DFT results

Task: estimate the HSE06+D3 result for C6H4BrNO2 [P1] (at 2 GPa).
Answer: lattice constant a 3.611 Å, lattice constant b 6.848 Å, lattice constant c 6.856 Å, density 2.272 g/cm³ and mean distance to the nearest neighbour 1.213 Å

Task: estimate the r²SCAN result for orthorhombic NbTaCr2C4 [#74] (ordered, space group Imma, 46% unlike pairs).
Answer: calculated band gap 0.00 eV

Q: What does LDA give for AsAl3N2P2 [P3m1] (remark: doubtful: it includes the strain energy of another functional's geometry)?
A: The formation energy is -0.55 eV per atom.

Q: What does GGA-PBEsol give for hexagonal Cu2YMg [#194] (at 20 gigapascals)?
A: The volume is 15.1 Å³ per atom.

Q: What does HSE give for Bi2GaS4I [C2/m]?
A: The calculated smallest direct gap is 2.165 eV.

Q: What does HSE give for tetragonal Zn2SeO [#115] (remark: doubtful)?
A: The hole mass (harmonic mean over directions) is 0.595 m_e.

Task: estimate the GGA-PBEsol result for NiGeF4 [C2/c] (at 3 GPa).
Answer: net magnetic moment 0.33 μB per atom

Q: What does GGA-PBEsol give for orthorhombic Au3NiMn2 [#65] (same cell size and shape as Mn2PdAu3)?
A: The density of states within about 0.4 eV of the Fermi level is 0.590 states/eV per atom and the largest spin moment on one atom is 3.869 μB.

Task: estimate the LAK result for CrRuFeGa [F-43m].
Answer: volume 13.4 Å³ per atom

Q: What does GGA-PBEsol give for monoclinic GaAl3Ag4Te8 [#8] (-4.5% uniaxial deformation along [001])?
A: The calculated band gap is 0.00 eV.

Task: estimate the GGA-PBEsol result for Pb2CdSnTe4 [R3m].
Answer: volume 31.1 Å³ per atom

Task: estimate the rev-vdW-DF2 result for hexagonal Lu2AsTe [#194].
Answer: density of states within about 0.2 eV of the Fermi level 0.418 states/eV per atom